Simulation summary

Calculations on cadmium-doped Hf$_{0.5}$Zr$_{0.5}$O$_2$, monoclinic P21/c polymorph, 9.38% cation-site substitution, 4.69% of O sites vacant as compensation (zero pressure, one Zr$_{15}$Hf$_{14}$Cd$_3$O$_{61}$ SQS) with LDA (remark: not checked against measurements) yield a pseudocubic lattice parameter, shortest axis of 5.104 Å, a middle pseudocubic lattice parameter of 5.129 Å and a largest pseudocubic lattice parameter of 5.251 Å.
Calculations on Mn substituting for Cu at the (211) twin boundary in θ-CuAl2 (1.36 solute atoms per nm²) with r²SCAN (remark: may include another fault beside the boundary) yield a shortest Mn-Cu contact of 2.39 Å, a shortest Mn-Al contact of 2.47 Å and a solute-induced expansion normal to the boundary (relative to the clean boundary) of 0.00 Å.
Calculations on silicon on the yttrium site in cubic Y$_2$O$_3$ (Ia$\bar{3}$, cubic) (charge -1, C1 symmetry, local vibrational mode: the highest of 3) with r²SCAN yield a fractional contribution of the defect's silicon atom to the kinetic energy of the mode of 0.39, a KE(O)/KE(mode) for O at 1.70 Å from defect Si (higher ratio of 2 such atoms) of 0.27, a fractional contribution to the kinetic energy of the mode from one oxygen atom located 1.71 Å from the defect silicon of 0.15, a fractional contribution to the mode's kinetic energy from the smaller contributor of 2 oxygen atoms 1.70 Å from the defect's silicon of 0.09 and a vibration angle of the defect's Si atom from a ⟨111⟩ direction of 14 °.
With r²SCAN, we obtain for Na on Zn's site next to Si on Zn's site in wurtzite ZnO (P63mc) (charge +1) (remark: such values missed their lab check, which had only other elements) an initial-state Zn 2p BE shift vs. pristine bulk (one atom, 2.8 Å from defect center) of 0.69 eV, a Zn 2p binding energy shift from the defect-free crystal in the initial-state approximation, for one atom 3.6 Å from the defect centre (lower value of 2 site types at this distance) of 0.12 eV, a Zn 2p BE shift vs. defect-free bulk in the initial-state approximation (single atom 3.6 Å from the defect centre, higher-valued of 2 environments at this distance) of 0.77 eV, a Zn 2p binding energy shift from the defect-free crystal in the initial-state approximation, for one atom 4.3 Å from the defect centre (lower value of 2 site types at this distance) of 0.07 eV and an average initial-state Zn 2p core-level shift (CLS, binding-energy scale) from pristine bulk for 4 atoms in the shell 4.3 Å from the defect center, higher in value of the shell's 2 environments of 0.78 eV.
With ωB97M-V/SMD//B3LYP-D4 with no outer waters, we obtain for the aqueous conversion of [MoO2(C7H5O3)(OH)(H2O)] (distorted octahedral, singlet, ligand bound by 1 carboxyl O and 1 phenolic O, protonated at carboxyl O) to [MoO2(C7H5O3)(OH)] (trigonal bipyramidal, singlet, ligand bound by 1 carboxyl O and 1 phenolic O, protonated at carboxyl O) (balanced by liquid water; ligand, in any protonation state: salicylate) (remark: not checked against measurements) a standard-state Gibbs free energy change (25 °C) of 3.6 kJ mol⁻¹.
With LAK on r2SCAN geometries, we obtain for an O vacancy (charge +1; the missing O was bonded to 1 In and 3 Zn; nearest metals Zn at 2.0 Å, In at 2.0 Å, Zn at 2.3 Å, Zn at 2.4 Å and Zn at 3.6 Å) in amorphous In-Zn-O with In:Zn = 1:5 (remark: not checked against measurements; a learned potential made the glass; this form is never the stable one in HSE06) a standard deviation σ of the entire In, Ga and H hyperfine pattern in ESR of 100.5 mT, a standard deviation of the full EPR spectrum due to In, Ga and H hyperfine splittings excluding the largest-contributing nucleus of 4.4 mT and a spin-density participation ratio normalised to a cell of about 150 atoms of 0.094.
Calculations on Si-substituted wurtzite Al$_{0.67}$Sc$_{0.33}$N (cation-site fraction 6.25%) with compensating cation vacancies (cation-site fraction 2.08%) (zero pressure, one Al$_{28}$Sc$_{16}$Si$_3$N$_{48}$ SQS) with HSE06 (remark: the same calculation in r2SCAN+rVV10 missed its lab check) yield a kt² of 19.6 %.
Calculations on ruthenium on the silicon site in orthorhombic NiSi (Pnma, orthorhombic) with r²SCAN (remark: not checked against measurements) yield a dissolution energy of Ru with elemental bulk Ru and Si as reference states of 2.48 eV.
With ωB97M-V//PBE0-D3(BJ), we obtain for the gas-phase reaction CH3CH2CH2CH3 → 2 C2H5 a reaction enthalpy at 298 K of 366.4 kJ mol⁻¹.
With rev-vdW-DF2, we obtain for the reaction HfCl2* → HfCl* + Cl* on Si-terminated HfSi(210) (axes b < c < a) a stretched Hf-Cl bond length in the TS geometry (bond breaking) of 3.23 Å, a rigid-slab imaginary frequency at the first-order saddle point, given as a positive number of 74 cm^-1, a net QTAIM charge on the adsorbate in the transition state of -0.15 e and a change in forward activation energy on including zero-point energy of -0.02 eV.
Calculations on the reaction Al* + 3 F* + 2 H(Me2amd)(g) → Al vacancy + AlF(Me2amd)2(g) + 2 HF(g) (Me2amd = N,N'-dimethylacetamidinate) at a top Al atom (originally bonded to 5 F) on α-AlF$_3$(01$\bar{1}$2) (CN = 5 site) (A = 1.92 nm² per surface cell) with RPBE//r2SCAN+rVV10 (remark: r2SCAN+rVV10 missed its lab check on which materials etch) yield an energy of the overall reaction per atom removed of 3.77 eV.
Calculations on the gas-phase ion-pair formation e⁻ + ZrCp2Me2 → ZrCp2Me⁺ + CH3⁻ + e⁻ with ωB97M-V//ωB97X-D3(BJ) (remark: not checked against measurements) yield a 0 K thermochemical threshold energy of 8.30 eV.
With r2SCAN+rVV10, we obtain for t-Hf$_{0.5}$Zr$_{0.5}$O$_2$ (space group P42/nmc) co-doped with 12.5% Y and 6.25% Ge on cation sites plus 3.12% compensating V_O per O site (zero pressure, one Hf$_{13}$Zr$_{13}$Y$_4$Ge$_2$O$_{62}$ SQS) (remark: the tetragonal cell is distorted, and is tetragonal only on average) a ρ of 7.747 g/cm3 and an effective infrared-active mode frequency of 236 cm^-1.
Calculations on Mo-doped ZnO (P63mc, 2.08% of Zn sites substituted, 8.8×10²⁰ cm⁻³) (neutral dopants in a periodic supercell, undoped r2SCAN lattice parameters, without SOC) with LAK on r2SCAN geometries (remark: the same calculation in HSE06 missed its lab check) yield a computed energy gap change of the dopant-free host with an equal number of excess electrons in a homogeneous neutralizing background of -0.015 eV, an absorption-edge blueshift for the pristine host with as many added electrons and a uniform compensating background of 1.605 eV, an electron effective mass from the plasma frequency (undoped host in jellium, same n) of 0.519 m_e and an unscreened Drude plasma energy with the dopants replaced by jellium at the same free-electron density of 2.16 eV.
With ωB97X-D3(BJ), we obtain for gaseous Mo(CH3C(CH2)(CH3)N)((CH3)3CN)(N(CH3)2)2 (remark: a species has a lower, rearranged form) a μ of 0.24 D.
With optB88-vdW on rev-vdW-DF2 geometries, we obtain for an ordered monolayer of the amine C12H27N (R-NH2 → RNH2*, R = dodecyl) on clean (0001) facet of α-phase Al$_2$O$_3$ (molecules packed at 2.56 per nm², 1 to a cell) (remark: this kind of calculation missed its lab check; such changes were mostly too negative) a work function shift ΔΦ on coating (vacuum-level step, excluding band bending) of -1.75 eV.
With collision theory for hard spheres 5 Å across, we obtain for the gas-phase insertion MoO2Cl2 + SiH2 → MoO2(SiH2Cl)Cl (remark: not checked against measurements; no saddle was found, and the real rate may be far lower; one step's saddle wasn't found in DFT; may be far slower at low pressure) a log10 of an upper limit on the rate constant (cm³ molecule⁻¹ s⁻¹) at 100 °C in the high-pressure limit of -9.4, a log10 of an upper limit on the rate constant (cm³ molecule⁻¹ s⁻¹) at 200 °C in the high-pressure limit of -9.3, a log10 of an upper limit on the rate constant (cm³ molecule⁻¹ s⁻¹) at 300 °C in the high-pressure limit of -9.3 and a log10 of an upper limit on the rate constant (cm³ molecule⁻¹ s⁻¹) at 400 °C in the high-pressure limit of -9.2.
With HSE06, we obtain for an oxygen self-interstitial in monoclinic InGaZnO$_4$ (P2/m, monoclinic) (Ga and Zn ordered in rows, charge -1, spin 1/2, about Cs symmetry, nucleus: Zn with 5 O at 1.96 to 2.15 Å, 1.96 Å from the atom with the most spin, mean of 2 alike) (remark: this charge is never the stable one; the state is in doubt; the isotropic part lacks core polarization) a ⁶⁷Zn HFC tensor eigenvalue of least magnitude of -21.5 MHz, a ⁶⁷Zn principal hyperfine coupling constant (intermediate in magnitude) of -23.1 MHz and a ⁶⁷Zn HFC tensor eigenvalue of greatest magnitude of -23.6 MHz.
Calculations on gaseous SiCl(OEt) (name: chloro(ethoxo)silicon) with CCSD(T)//ωB97X-D3(BJ) (remark: not checked against measurements) yield a first vertical ionization energy of 9.70 eV, a first adiabatic ionization energy of 9.03 eV, an electron affinity E(optimized neutral) − E(optimized anion) of 0.41 eV and a negative-ion vertical detachment energy of 0.88 eV.
Calculations on Co-doped tetragonal (P42/nmc) HfO$_2$ with Co on 6.25% of cation sites and compensating vacancies on 3.12% of O sites (zero pressure, one Hf$_{30}$Co$_2$O$_{62}$ SQS) with r²SCAN (remark: not checked against measurements; the tetragonal cell is distorted, and is tetragonal only on average) yield a pseudocubic lattice parameter, shortest axis of 5.069 Å, a middle pseudocubic lattice parameter of 5.073 Å and a largest pseudocubic lattice parameter of 5.159 Å.
Calculations on the Rh + Cd system (two neutral atoms in free space) (lowest-energy spin-unrestricted solution found) with scalar-relativistic r2SCAN yield an expectation value of S² at a separation of 0.35 Å of 3.86, an expectation value of S² at a separation of 0.4 Å of 8.78, an expectation value of S² at a separation of 0.45 Å of 8.82, an expectation value of S² at a separation of 0.5 Å of 8.77, an expectation value of S² at a separation of 0.6 Å of 0.75 and an expectation value of S² at a separation of 0.7 Å of 0.76.
Calculations on gaseous InBr2I (name: dibromoiodoindium) with ωB97M-V without VV10//ωB97X-D3(BJ) (remark: not checked against measurements) yield an electronic contribution to the mean static polarizability of 17.3 Å3.
With transition-state theory on r2SCAN+rVV10, we obtain for the reaction Ru(tmm)(CO)3 → Ru(tmm)(CO)2* + CO (Ru(tmm)(CO)3 = tricarbonyl(trimethylenemethane)ruthenium) at a full inhibitor layer of bis(dimethylamino)dimethylsilane (bound by SiMe2(NMe2)2 + H* → SiC4H12N* + C2H7N; 1.9 per nm²) on model Ru native oxide: disordered RuO$_2$ overlayer on Ru(0001), 3.8 OH per nm² (supercell area 1.57 nm², p$_{gas}$ = 10 Pa) (remark: not checked against measurements; a spectator ligand has slipped on or left its metal; from a constrained structure, not a true saddle; one patch of a glass that a learned potential made; the constraint may raise the top; the true top may be higher; with estimated vibrations) a log10 of the attempt frequency for reaction from the adsorbed state in s⁻¹ at 250 °C of 12.4 and a log10(k/s⁻¹) from the adsorbed state at 250 °C of -11.9.
Calculations on hexagonal SrNi$_2$Ge (P6$_3$/mmc, hexagonal) (orientation-averaged, single crystal, diffuse surface scattering (p = 0)) with RPBE + a Boltzmann size-effect model (remark: not checked against measurements; its bulk resistivity comes from a calculation that missed its lab check) yield an electrical resistivity at T = 295 K for a square cross-section interconnect line with 5 nm width of 121 μΩ·cm, an electrical resistivity at T = 295 K for a square cross-section interconnect line with 10 nm width of 75.7 μΩ·cm, an electrical resistivity at T = 295 K for a square cross-section interconnect line with 20 nm width of 53.3 μΩ·cm and an electrical resistivity at T = 295 K for a square cross-section interconnect line with 50 nm width of 40.9 μΩ·cm.